the gas-phase reaction Hf(CH3)2Cp2 + HOSiH2OSiH2OH → Hf(OSiH2OSiH2OH)(CH3)2Cp + CpH (second reactant: a molecular model of a pair of neighbouring silanols; surface modeled: silica) was studied in ωB97X-D3(BJ), where its H-O Mayer bond order (longer reacting bond in the second reactant) equals 0.93.